| Compound | System | Theory | Remark | Result |
|---|---|---|---|---|
| H interstitial near the amorphous SiO2/monolayer MoS2 interface | at a depth of 0.4 Å inside the single-layer MoS2 measured from interface 2, with 1 O bond(s) in the +1 charge state and 1 S bond(s) in the -1 charge state | HISS | one site in one model; a metastable level in HSE06; the same calculation in HSE06 missed its lab check | trap level Et(0/-1) measured from EV of the MoS2 monolayer 1.87 eV |
| an O vacancy with added N near the interface of amorphous Al2O3 on monolayer MoS2 | 1.5 Å into the amorphous Al2O3 from interface 1 | TASK | one site in one model; the glass itself may hold the carrier; includes a wider rearrangement of the stack; the defect moves or rebonds away from this site; its depth differs with its charge; the same calculation in HSE06 missed its lab check | trap level Et(+2/+1) measured from EV of the MoS2 monolayer 0.30 eV |